Computed values

According to r²SCAN, wurtzite GaN with 16.7% Ca and 16.7% Ti on the cation sublattice ((0001) film at 0% biaxial strain, one quasi-random Ga32Ca8Ti8N48 cell) (remark: not checked against measurements) has an a-axis lattice constant of 3.307 Å and a lattice constant c of 5.259 Å.
According to ωB97M-V//ωB97X-D3(BJ), the gas-phase dissociative ionization e⁻ + Hthd → (CH3)3CC(O)CHC(OH)C(CH2)(CH3)2 + H⁺ + 2 e⁻ (parent molecule: 2,2,6,6-tetramethyl-3,5-heptanedione (enol)) has an E$_{th}$ (thermochemical, 0 K) of 17.80 eV.